Calculated properties

Task: estimate the r2SCAN+rVV10 result for CoCp(CO)2 adsorbed on bare W(110) (molecularly adsorbed at 0.88 per nm²) (remark: at best metastable, as a reacted form is lower in r2SCAN+rVV10).
Answer: closest bonding distance of adsorbate Co to surface W 2.60 Å, closest bonding distance of adsorbate O to surface W 2.15 Å, closest bonding distance of adsorbate C to surface W 2.10 Å, largest change in C-O bond length on adsorption 0.225 Å, largest change in Co-C bond length on adsorption 0.202 Å and largest change in C–C bond distance upon adsorption -0.018 Å